First-principles data

compound, space group, system, functional, remark, net magnetization [μB/atom], experimental value
Mn₃SnGe₂, "P6/mmm, hexagonal", -, HSE12s, doubtful: it relaxed to a cell whose proportions differ from the given one's by over 8%, 2.13, -
full-Heusler FeCo₂Ge, -, uniaxial strain ∥ [111]: +0.8%, PBEsol, -, 1.36, "unstrained FeCo2Ge (L2_1, Fm-3m): saturation moment per atom = 1.43 μB"
CaRuO₄, "I4₁/a, tetragonal", +1% biaxial strain parallel to (001), mTASK, -, 0.00, -
tau-MnAl, -, uniaxial strain ∥ [100]: -1%, BEEF-vdW, -, 1.18, -